DFT results

Within HSE, K2PtSe2 (Immm) is found to have a calculated minimum vertical gap between the valence and conduction bands of 2.62 eV.
HgSrSiS4 (#82) was studied in HSE, where its calculated minimum vertical gap between the valence and conduction bands equals 3.05 eV.
Within GGA-PBE, Pb4LiCs3 (#63) is found to have a calculated minimum vertical gap between the valence and conduction bands of 0.61 eV.
Al4CaBaO8 (#44) was studied in HSE, where its calculated minimum vertical gap between the valence and conduction bands equals 6.67 eV, its ρ_calc equals 3.72 g/cm³ and its E_hull (compound itself excluded from the hull) equals -9 meV per atom.
Within HSE, NiK2F5 (#123) is found to have a calculated minimum vertical gap between the valence and conduction bands of 3.55 eV and a ρ_calc of 2.88 g/cm³.
Within r²SCAN, PbF4 (#139) is found to have a calculated minimum vertical gap between the valence and conduction bands of 2.92 eV.
Within r2SCAN+U, VLiRb2F6 (#225) is found to have a calculated minimum vertical gap between the valence and conduction bands of 1.86 eV.
Hg2PbI6 (#12) was studied in HSE, where its calculated minimum vertical gap between the valence and conduction bands equals 2.58 eV.
BeCoFeV (#216) was studied in r²SCAN, where its calculated minimum vertical gap between the valence and conduction bands equals 0.25 eV.
IrBaH7 (#44) was studied in r²SCAN, where its calculated minimum vertical gap between the valence and conduction bands equals 3.24 eV.
Within r2SCANh, TlLi3O2 (#129) is found to have a calculated minimum vertical gap between the valence and conduction bands of 2.67 eV and a ρ_calc of 6.21 g/cm³.
alpha-AlRbF4 (#127) was studied in HSE, where its calculated minimum vertical gap between the valence and conduction bands equals 9.47 eV, its ρ_calc equals 3.70 g/cm³ and its E_hull (compound itself excluded from the hull) equals -11 meV per atom.
Within r²SCAN, NiTeO4 (I41/a) is found to have a calculated minimum vertical gap between the valence and conduction bands of 0.92 eV.
AlLu3O6 (#148) was studied in r2SCANh, where its calculated minimum vertical gap between the valence and conduction bands equals 6.07 eV, its ρ_calc equals 8.74 g/cm³ and its E_hull (compound itself excluded from the hull) equals 35 meV per atom.
Within HSE, Al3La2I12Cl3 (#4) is found to have a calculated minimum vertical gap between the valence and conduction bands of 4.15 eV.
Au4Cs2SbP (#119) was studied in HSE, where its calculated minimum vertical gap between the valence and conduction bands equals 2.09 eV and its ρ_calc equals 6.01 g/cm³.
Au2SrO2 (#141) was studied in HSE, where its calculated minimum vertical gap between the valence and conduction bands equals 2.23 eV.
CuEuSF (#129) was studied in r²SCAN, where its calculated minimum vertical gap between the valence and conduction bands equals 0.43 eV.
Within HSE, BiPoI (P3m1) is found to have a calculated minimum vertical gap between the valence and conduction bands of 1.14 eV.
Within HSE, SnLiNaTe2 (#129) is found to have a calculated minimum vertical gap between the valence and conduction bands of 1.02 eV.
Within GGA-PBE, CuCs2F5 (#139) is found to have a calculated minimum vertical gap between the valence and conduction bands of 0.06 eV.
Zn3Al2Sb2Te3 (Imm2) was studied in HSE, where its calculated minimum vertical gap between the valence and conduction bands equals 2.16 eV.
Within r²SCAN, MnLuCsTe3 (#63) is found to have a calculated minimum vertical gap between the valence and conduction bands of 1.87 eV.
Zn2CsF5 (#43) was studied in GGA-PBE, where its calculated minimum vertical gap between the valence and conduction bands equals 3.52 eV.